First-principles data

Compound	Space group	Case	Theory	Remark	Result
F-43m SiGe containing 3.7×10²⁰ cm⁻³ of Sb_Ge defects (1.56% of Ge sites)	-	ordered alloy, periodically repeated neutral dopants, lattice constants fixed at the undoped r2SCAN values, no SOC	TASK on r²SCAN geometries	not checked against measurements	Fermi level relative to the conduction band minimum of the undoped host at the same electron concentration with a jellium background 0.148 eV
clean (0001) surface of ruthenium	-	C atom (in CH3; bonded to 3 H, and to 3 Ru of the surface) of the adsorbed product of the step GaMe3 → GaMe2* + Me*, areal coverage of 0.99 per square nanometer	RPBE ΔSCF on r²SCAN+rVV10 geometries	not checked against measurements; the product may have lower forms	ΔBE(C 1s) vs. C bonded to 3 H and Ga in GaMe3(g) (adsorbate-free surface work function added) -0.50 eV
(CH3)2NNH2 adsorbed on N-terminated ε-TaN(10-11)	-	-	detailed balance with unit sticking on RPBE//rev-vdW-DF2	the same calculation in rev-vdW-DF2 missed its lab check on binding energies	base-10 logarithm of the desorption rate constant in s⁻¹ at 200 °C 9.3; base-10 logarithm of the desorption rate constant in s⁻¹ at 300 °C 10.8; base-10 logarithm of the desorption rate constant in s⁻¹ at 400 °C 11.8
α-quartz SiO2	-	P(Si)–F(O) pair, charge 0, atom: F with 1 Si at 1.58 Å, part of the defect	r²SCAN ΔSCF	such values missed their lab check, which had only other elements	F 1s XPS chemical shift vs. F on the O site (q = +1) -4.14 eV; initial-state component of the F 1s XPS chemical shift, referenced to fluorine substituting for oxygen in the +1 charge state -4.34 eV; final-state component of the F 1s CLS (vs. F_O with q = +1) 0.20 eV
first intermediate in the aqueous cleavage of the Si-O bond of Si(OH)3-OAs(OH)2 (a cluster model of arsenic-doped oxide) by HF with H3O⁺	-	3 further explicit waters, etchant at 1 mol/L, its parts already together, associative path; at this point: adduct	ωB97M-V/SMD//B3LYP-D4	-	Si–O(leaving group) Wiberg bond index 0.68; IAO charge on the central Si atom 1.91 e; leaving O atom charge (IAO) -0.96 e; Wiberg bond order of the new Si–F bond 0.52
O interstitial in a TiN(001)/monoclinic HfO2(010)/TiN(001) stack containing 7.5 additional O per nm²	-	located in the electrode at a distance of 2.4 Å from interface #1, areal concentration 9.4×10¹³ cm⁻²	LAK	one site in one model; the defect moves or rebonds away from this site; includes a wider rearrangement of the stack; not checked against measurements	formation energy with the electron reservoir at the electrode Fermi level and O2 molecules as the atomic reservoir -0.58 eV
cubic Ni3Si	No. 221	F(i) defect, HF/H2 atmosphere at 1 bar per gas, in the absence of compound formation	DFT-r2SCAN	not checked against measurements	common logarithm of the equilibrium F-to-host atom ratio in solid solution at 100 °C -65.4; common logarithm of the equilibrium F-to-host atom ratio in solid solution at 400 °C -38.3; common logarithm of the equilibrium F-to-host atom ratio in solid solution at 800 °C -25.7
amorphous multicomponent oxide with In, Ga and Zn cations in a mole ratio of 3:1:1	-	O atom (bonded to 2 In and 2 Ga at 1.89 to 2.47 Å), pristine structure from quench run 4	HSE06 on r²SCAN geometries	such values missed their lab check; a learned potential made the glass	C_Q(¹⁷O) 3.76 MHz
single Sb atom on freestanding 1T-HfS2 monolayer with two S vacancies at nearest sites on opposite faces	-	at the relaxed adatom position	r²SCAN+rVV10	the spin state depends on the k-mesh	Hirshfeld spin population of Sb, N↑ − N↓ 0.00 Bohr magnetons; net spin magnetization 1 Bohr magnetons
melt-quenched amorphous InGaZnO4 (quench rate 270 K/ps)	-	O atom (bonded to 2 In and 2 Ga; to 1 In and 2 Ga without the defect; 3.32 Å from the defect) at interstitial H (charge -1; as a hydroxyl; nearest metals Ga at 2.6 Å, Zn at 2.6 Å, Ga at 2.7 Å, Zn at 2.7 Å and In at 3.0 Å)	DFT-r2SCAN	such values missed their lab check; a learned potential made the glass; it may ionize in a larger cell; metals trap two of the electrons, and in HSE06 such forms are almost never as stable as charge +1; includes a lasting rearrangement of the glass	C_Q(¹⁷O) 2.32 MHz; EFG tensor asymmetry 0.20
5-coordinate surface site on α-AlF3(01-12)	-	reaction Al(NMe3)* + NMe3(g) → Al(NMe3)2* at a top Al atom (originally bonded to 5 F), simulation cell with a 1.92 nm² cross-section parallel to the surface	r²SCAN+rVV10	not checked against measurements; a state may be metastable	reaction energy of ligand uptake 1.33 eV
gaseous AgF2	-	name: silver difluoride	ωB97X-D3(BJ)	-	E_ZPE 0.094 eV
an adlayer of OH on Si-terminated C49-TiSi2(021) (axes a < c < b)	-	1.36 nm² cell	rev-vdW-DF2	-	electron work function at a surface coverage of 5.9 nm⁻² 3.85 eV; layer-averaged Bader charge of the adsorbates at a surface density of 5.9 nm⁻² -0.81 e; electron work function at a surface coverage of 7.4 nm⁻² 3.75 eV; layer-averaged Bader charge of the adsorbates at a surface density of 7.4 nm⁻² -0.81 e
non-crystalline HfO2 with 6.7 surface OH groups per square nanometer	-	reaction MoO2Cl2 → MoO2Cl* + Cl* at a full inhibitor layer of acetylacetone (enol) (bound by Hacac + OH* → C5H7O2* + H2O; 3.3 per nm²), less one molecule per cell,, cell footprint 1.19 nm²	r²SCAN+rVV10	not checked against measurements; from a constrained structure, not a true saddle; one patch of a glass that a learned potential made; the top may be a constrained point on the way into the layer	transition-state energy relative to the separated reactants 0.05 eV; transition-state destabilization by the inhibitor (positive if raised), inhibited minus uninhibited surface at their respective best sites 1.79 eV
cubic Mo	No. 229	Re substituting for Mo at the (112) coherent twin boundary	RPBE on r²SCAN geometries	not checked against measurements	E_seg at the site nearest the fault plane, negative for binding -0.131 eV; E_seg at the most stable site near the fault, negative for binding -0.142 eV
amorphous multicomponent oxide with In, Ga and Zn cations in a mole ratio of 10:1:1	-	In atom (bonded to 5 O at 2.07 to 2.28 Å) (the lower in coupling of 2 such), pristine structure from quench run 1	DFT-r2SCAN	such values missed their lab check, which had only other elements; a learned potential made the glass	nuclear quadrupole interaction constant C_Q(¹¹⁵In) 138 MHz; EFG tensor asymmetry 0.49
Si	-	S(Si)–C(Si) pair, charge +1, spin 1/2, about C3v symmetry, nucleus: Si with 1 C at 1.91 Å and 3 Si at 2.37 to 2.41 Å, 1.91 Å from the atom with the most spin, mean of 3 alike	DD-PBE0 on HSE06 geometries	sensitive to the k-mesh	net spin within the atom's Voronoi cell 0.009 electrons
gas-phase abstraction Ir(EtCp)(chd) + CH3 → Ir(cyclo[C(CHCH3)CHCHCHCH])(chd) + CH4	-	chd: 1,3-cyclohexadiene	ωB97M-V//ωB97X-D3(BJ)	this method missed its lab check on transition metals' reaction enthalpies	enthalpy of reaction at 298 K -59.9 kJ mol⁻¹; ΔG_rxn (100 °C, 1 bar) -61.3 kJ mol⁻¹; ΔG_rxn (200 °C, 1 bar) -61.3 kJ mol⁻¹; ΔG_rxn (300 °C, 1 bar) -61.2 kJ mol⁻¹; ΔG_rxn (400 °C, 1 bar) -61.0 kJ mol⁻¹
Ge–Ge bond scission in the Ge model cluster GeH2(OH)–GeH3 by F⁻(aq)	-	with 3 extra explicit water molecules and 1 M etchant, via an associative route	LC-ωPBE-D3(BJ)/SMD//B3LYP-D4	this method missed its lab check; the change with temperature is unreliable; ωB97M-V's barriers for Ge and SiGe are far above those from measured etch rates	base-10 logarithm of the per-bond Eyring rate in s⁻¹ at 80 °C and an etchant concentration of 1 mol L⁻¹ -9.6
cubic AlRu	No. 221	substrate-free layer, 1.12 nm thick, parallel to the (111) plane, 13 atomic layers, Al-terminated on both sides, ordered H adlayer of 6.5 atoms/nm² on the top surface, T = 300 K, transport along [10-1]	PBEsol on rescaled r²SCAN geometries	not checked against measurements	conductance per unit width in the ballistic limit 11.1 G₀/nm; ballistic conductance normalised to cross-sectional area 0.773 ×10¹⁵ S/m²; ballistic G/A as a fraction of the bulk value 0.564; σ/σ_bulk in the constant relaxation time approximation with τ = τ_bulk 0.313; G_bal/G_bal,clean along the same crystal direction 1.03
the gas-phase reaction Al(CH3)3 + Si(OH)2(OSiH3)2 → Al(OSi(OH)(OSiH3)2)(CH3)2 + CH4	-	second reactant: a molecular model of a geminal silanol; surface modeled: silica	ωB97X-D3(BJ)	-	length of the new hydrogen–carbon bond in the second reaction product 1.10 Å; Mayer bond order between the newly bonded H and C atoms in the second product 1.00
gaseous GeCl3(dmae)	-	name: trichloro(2-dimethylaminoethoxy)germane	binary-encounter-Bethe (BEB) theory on Hartree-Fock orbitals with an ωB97M-V threshold	not checked against measurements	peak total electron-impact ionisation cross-section 24.7 Å²; electron energy at which the ionization cross section peaks 77 eV
PtCl(CO)* → Pt(CO)* + Cl* step on the Si-terminated PtSi(011) slab (axes b < a < c)	-	-	rev-vdW-DF2	this method puts whole depositions too far uphill	ΔE of reaction with adsorbates at infinite separation -0.73 eV
NbCl4* → NbCl3* + Cl* on the Si-terminated NbSi2(10-12) surface	-	-	harmonic transition-state theory on RPBE//rev-vdW-DF2	the saddle is mainly another motion than the bond's breaking	log10 of the forward rate coefficient in s⁻¹ at 200 °C 12.3; log10 of the forward rate coefficient in s⁻¹ at 300 °C 12.4; log10 of the forward rate coefficient in s⁻¹ at 400 °C 12.5